MoCrN₂ (space group P6₃/mmc, #194) (biaxial ε∥ = +1.2%, (0001) plane) was studied in PBE, where its volume per atom equals 9.3 Å³ per atom.

Within PBEsol, ordered Zr₀.₅Ti₀.₅Si₀.₅Ge₀.₅ (space group Pmm2, #25) is found to have a heat of formation of -0.59 eV atom⁻¹.